Computed values

- Al(iPrAMD)I2 adsorbate on (110)-oriented CoAl with a mixed Al–Co outermost layer, iPr-amd: N,N'-diisopropylacetamidinate: r²SCAN+rVV10//rev-vdW-DF2 (remark: the same calculation in rev-vdW-DF2 missed its lab check on binding energies; an adsorbate has partly split; the slab's lower magnetic state isn't used) G_ads (harmonic), 10 Pa, 200 °C -2.41 eV, G_ads (harmonic), 10 Pa, 300 °C -2.11 eV, G_ads (harmonic), 10 Pa, 400 °C -1.80 eV
- CH3CH(CH3)NCHCHNC(CH2)CH3 on Ni/Si-terminated NiSi(111): RPBE//rev-vdW-DF2 (remark: the same calculation in rev-vdW-DF2 missed its lab check on binding energies) G_ads (harmonic), 10 Pa, 200 °C -0.42 eV, G_ads (harmonic), 10 Pa, 300 °C -0.07 eV, G_ads (harmonic), 10 Pa, 400 °C 0.27 eV
- Co(Me-amd)2 adsorbed on Co(0001), Me-amd: N,N'-dimethylacetamidinate: optB88-vdW//rev-vdW-DF2 (remark: the same calculation in rev-vdW-DF2 missed its lab check on binding energies) G_ads (harmonic), 10 Pa, 200 °C -1.37 eV, G_ads (harmonic), 10 Pa, 300 °C -0.94 eV, G_ads (harmonic), 10 Pa, 400 °C -0.52 eV
- H2O_ad on N-term. ε-TaN(10-11): rev-vdW-DF2 (remark: this method missed its lab check on binding energies) G_ads (harmonic), 10 Pa, 200 °C -0.14 eV, G_ads (harmonic), 10 Pa, 300 °C 0.09 eV, G_ads (harmonic), 10 Pa, 400 °C 0.31 eV
- AlHI2 on Al/Rh-terminated RhAl(110): rev-vdW-DF2 (remark: this method missed its lab check on binding energies; a bond is so stretched that an adsorbate may be little more than its pieces; some starts fell apart, so it may be short-lived) G_ads (harmonic), 10 Pa, 200 °C -1.78 eV, G_ads (harmonic), 10 Pa, 300 °C -1.52 eV, G_ads (harmonic), 10 Pa, 400 °C -1.26 eV
- adsorbed CH4 on Ru(10-15): optB88-vdW//rev-vdW-DF2 (remark: the same calculation in rev-vdW-DF2 missed its lab check on binding energies) G_ads (harmonic), 10 Pa, 200 °C 0.61 eV, G_ads (harmonic), 10 Pa, 300 °C 0.79 eV, G_ads (harmonic), 10 Pa, 400 °C 0.97 eV
- AlClF2 on the Al-terminated (110) surface of Al3Ta: optB88-vdW//rev-vdW-DF2 (remark: the same calculation in rev-vdW-DF2 missed its lab check on binding energies) G_ads (harmonic), 10 Pa, 200 °C -1.13 eV, G_ads (harmonic), 10 Pa, 300 °C -0.87 eV, G_ads (harmonic), 10 Pa, 400 °C -0.61 eV
- CH3CHCH2 adsorbed on Ir(111): rev-vdW-DF2 (remark: this method missed its lab check on binding energies) G_ads (harmonic), 10 Pa, 200 °C -0.03 eV, G_ads (harmonic), 10 Pa, 300 °C 0.24 eV, G_ads (harmonic), 10 Pa, 400 °C 0.51 eV
- AlH2(MeCp) adsorbed on Al/Sc-terminated Al3Sc(111): rev-vdW-DF2 (remark: this method missed its lab check on binding energies; some starts fell apart, so it may be short-lived) G_ads (harmonic), 10 Pa, 200 °C -0.41 eV, G_ads (harmonic), 10 Pa, 300 °C -0.13 eV, G_ads (harmonic), 10 Pa, 400 °C 0.14 eV
- C2H4 adsorbed on the silicon-terminated (021) face of the C49 polymorph of TiSi2 (a axis shortest, b axis longest): RPBE//rev-vdW-DF2 (remark: the same calculation in rev-vdW-DF2 missed its lab check on binding energies) G_ads (harmonic), 10 Pa, 200 °C 0.72 eV, G_ads (harmonic), 10 Pa, 300 °C 0.98 eV, G_ads (harmonic), 10 Pa, 400 °C 1.23 eV
- O2 on Co/Si-terminated CoSi2(110): RPBE//rev-vdW-DF2 (remark: the same calculation in rev-vdW-DF2 missed its lab check on binding energies) G_ads (harmonic), 10 Pa, 200 °C -1.21 eV, G_ads (harmonic), 10 Pa, 300 °C -0.97 eV, G_ads (harmonic), 10 Pa, 400 °C -0.73 eV
- C6H6 adsorbed on Ni(111): rev-vdW-DF2 (remark: this method missed its lab check on binding energies) G_ads (harmonic), 10 Pa, 200 °C -0.57 eV, G_ads (harmonic), 10 Pa, 300 °C -0.31 eV, G_ads (harmonic), 10 Pa, 400 °C -0.05 eV
- SiCl2I2 adsorbate on Ni-terminated δ-Ni2Si(100) (lattice axes b < a < c): r²SCAN+rVV10//rev-vdW-DF2 (remark: the same calculation in rev-vdW-DF2 missed its lab check on binding energies; some starts fell apart, so it may be short-lived) G_ads (harmonic), 10 Pa, 200 °C -0.51 eV, G_ads (harmonic), 10 Pa, 300 °C -0.24 eV, G_ads (harmonic), 10 Pa, 400 °C 0.03 eV
- atomic Cl adsorbed on Si-terminated MnP-type RhSi(011) (axes b < a < c): r²SCAN+rVV10//rev-vdW-DF2 (remark: the same calculation in rev-vdW-DF2 missed its lab check on binding energies) G_ads (harmonic), 10 Pa, 200 °C -2.75 eV, G_ads (harmonic), 10 Pa, 300 °C -2.55 eV, G_ads (harmonic), 10 Pa, 400 °C -2.35 eV
- SiH4 on Si/Ti-terminated Ti5Si3(0001): rev-vdW-DF2 (remark: this method missed its lab check on binding energies; the program warned about an electronic state) G_ads (harmonic), 10 Pa, 200 °C -1.22 eV, G_ads (harmonic), 10 Pa, 300 °C -0.98 eV, G_ads (harmonic), 10 Pa, 400 °C -0.73 eV
- MoCl3 adsorbed on Mo/N-terminated β-Mo2N(001): r²SCAN+rVV10//rev-vdW-DF2 (remark: the same calculation in rev-vdW-DF2 missed its lab check on binding energies; some starts fell apart, so it may be short-lived) G_ads (harmonic), 10 Pa, 200 °C -3.86 eV, G_ads (harmonic), 10 Pa, 300 °C -3.57 eV, G_ads (harmonic), 10 Pa, 400 °C -3.28 eV